{"formula": "tetragonal Ru2CuAl", "sg": "#123", "xc": "PET-OMat-S (machine-learned potential)", "wavenumber of the lowest-lying optical phonon at the Brillouin zone centre (negative if imaginary) [1/cm]": 13.63}
{"formula": "tetragonal U2Co2Ga", "sg": "#127", "xc": "HSE06", "calculated band-gap energy [eV]": 0.00}
{"formula": "tetragonal ordered Sn0.625Ge0.375O", "sg": "#99", "case": "ordered P4mm structure with 50% unlike-atom pairs", "xc": "rev-vdW-DF2", "formation energy [eV/atom]": -1.35}
{"formula": "brownmillerite dicalcium aluminate", "xc": "HSE06", "remark": "doubtful", "hole effective mass m_h* harmonically averaged over directions [mₑ]": 1.231}
{"formula": "D0a NbPt3", "case": "biaxial ε_∥ = -0.5%, (001) plane", "xc": "r²SCAN", "N(E) within ~0.2 eV of E_F [states/eV per atom]": 0.560, "ΔE vs. the undeformed cell [meV/atom]": 1.177, "average in-plane stress (σ_xx + σ_yy)/2 (tensile > 0) [GPa]": -2.298}
{"formula": "trigonal TaNb2MoCo8", "sg": "#156", "case": "under 2.5 GPa pressure", "xc": "HSE06", "total magnetic moment per atom [Bohr magnetons per atom]": 1.60}
{"formula": "monoclinic La2Zr2SiO9", "sg": "#12", "xc": "r²SCAN", "average Zr-site bond length (6 nearest neighbors) [Å]": 2.088}
{"formula": "hexagonal LuAgPb", "sg": "#186", "xc": "r2SCAN-L", "N(E) within ~0.2 eV of E_F [states/eV per atom]": 0.156}